DFT results

| Crystal | Symmetry | Theory | Result |
|---|---|---|---|
| La4P3 | I-43d | r2SCAN+rVV10 | mean Bader charge (La) 1.37 e; mean Bader charge (P) -1.83 e |
| Ag2AuZn8 | C2/m | r2SCAN | mean Bader charge (Ag) -0.34 e; mean Bader charge (Au) -0.85 e; mean Bader charge (Zn) 0.19 e |
| RbLi2PbF5 | P4/mmm | r2SCAN | mean Bader charge (Rb) 0.89 e; mean Bader charge (Li) 0.92 e; mean Bader charge (Pb) 1.58 e; mean Bader charge (F) -0.86 e |
| Cs2CoSe2 | Ibam | r2SCAN+rVV10 | mean Bader charge (Cs) 0.76 e; mean Bader charge (Co) 0.73 e; mean Bader charge (Se) -1.13 e |
| Zr2AsS2 | R-3m | r2SCAN+rVV10 | mean Bader charge (Zr) 1.94 e; mean Bader charge (As) -1.66 e; mean Bader charge (S) -1.11 e |
| Ba4RhCu | P2/m | r2SCAN+rVV10 | mean Bader charge (Ba) 0.78 e; mean Bader charge (Rh) -1.81 e; mean Bader charge (Cu) -1.28 e |
| FeCoP | P4/nmm | r2SCAN | mean Bader charge (Fe) 0.63 e; mean Bader charge (Co) 0.05 e; mean Bader charge (P) -0.69 e |
| VCrZn4 | F-43m | r2SCAN | mean Bader charge (V) 0.80 e; mean Bader charge (Cr) 0.49 e; mean Bader charge (Zn) -0.32 e |
| C5H2N2O6U | C2/c | r2SCAN+rVV10 | mean Bader charge (U) 3.12 e; mean Bader charge (C) 1.12 e; mean Bader charge (O) -1.13 e; mean Bader charge (N) -1.32 e; mean Bader charge (H) 0.37 e |
| LaSn5 | Immm | r2SCAN | mean Bader charge (La) 1.44 e; mean Bader charge (Sn) -0.29 e |
| Sc2Co5CuB2 | P4/mbm | r2SCAN | mean Bader charge (Sc) 1.53 e; mean Bader charge (Co) -0.32 e; mean Bader charge (Cu) -0.29 e; mean Bader charge (B) -0.59 e |
| La2Rh6Sb | C2/m | r2SCAN | mean Bader charge (La) 1.49 e; mean Bader charge (Rh) -0.52 e; mean Bader charge (Sb) 0.12 e |
| VFeNiGa | I-4m2 | r2SCAN | mean Bader charge (V) 0.99 e; mean Bader charge (Fe) -0.31 e; mean Bader charge (Ni) -0.63 e; mean Bader charge (Ga) -0.05 e |
| Zr3Zn2Al4 | C2/m | r2SCAN | mean Bader charge (Zr) 1.17 e; mean Bader charge (Zn) -1.51 e; mean Bader charge (Al) -0.13 e |
| Ba8RhPd5 | I-4 | r2SCAN | mean Bader charge (Ba) 1.10 e; mean Bader charge (Rh) -1.68 e; mean Bader charge (Pd) -1.43 e |
| ScRhZn | P-62m | r2SCAN | mean Bader charge (Sc) 1.56 e; mean Bader charge (Rh) -1.41 e; mean Bader charge (Zn) -0.14 e |
| C13H18ClNO2 | P-1 | r2SCAN+rVV10 | mean Bader charge (C) 0.15 e; mean Bader charge (H) 0.12 e; mean Bader charge (O) -1.28 e; mean Bader charge (N) -1.20 e; mean Bader charge (Cl) -0.25 e |
| HgAl2Te4 | I-4 | r2SCAN+rVV10 | mean Bader charge (Hg) 0.16 e; mean Bader charge (Al) 1.98 e; mean Bader charge (Te) -1.03 e |
| V5W2Al | I4/mmm | r2SCAN | mean Bader charge (V) 0.48 e; mean Bader charge (W) -1.23 e; mean Bader charge (Al) 0.04 e |
| Pt3Se4 | Fd-3m | r2SCAN | mean Bader charge (Pt) 0.06 e; mean Bader charge (Se) -0.05 e |
| TlAg2AuBr8 | P-1 | r2SCAN+rVV10 | mean Bader charge (Tl) 1.11 e; mean Bader charge (Ag) 0.52 e; mean Bader charge (Au) 0.55 e; mean Bader charge (Br) -0.34 e |
| EuCuOSe | P4/nmm | r2SCAN | mean Bader charge (Eu) 1.88 e; mean Bader charge (Cu) 0.39 e; mean Bader charge (O) -1.33 e; mean Bader charge (Se) -0.94 e |
| WNiIr | Imm2 | r2SCAN | mean Bader charge (W) 0.95 e; mean Bader charge (Ni) -0.10 e; mean Bader charge (Ir) -0.85 e |
| Y3Pd2Au | P4/mmm | r2SCAN | mean Bader charge (Y) 1.68 e; mean Bader charge (Pd) -1.68 e; mean Bader charge (Au) -1.69 e |